Computed values

Crystal & Space group & System & Functional & Formation enthalpy [eV] \\
\hline
NiNa2H4 & I4/mmm, #139 & neutral V_Na center, 35-atom supercell, referenced to the pure elements & SevenNet-0 (machine-learned potential) & 1.39 \\